{"compound": "HfZrSi₂SeS", "space_group": "Imm2", "method": "DFT-PBE", "remark": "doubtful: it includes the strain energy of another functional's geometry", "mixing enthalpy with respect to P4mm Zr₂Si₂SeS and P4mm Hf₂Si₂SeS [meV per atom]": -0.469}